DFT results

Engel's salt (KMgH₉C₂O₁₀), CB electrons by HSE06 + SOC -> highest power factor normalised by the relaxation time at 300 K 3.2 ×10¹⁰ W/(m K² s), highest power factor normalised by the relaxation time at 600 K 8.9 ×10¹⁰ W/(m K² s), highest power factor normalised by the relaxation time at 900 K 16 ×10¹⁰ W/(m K² s)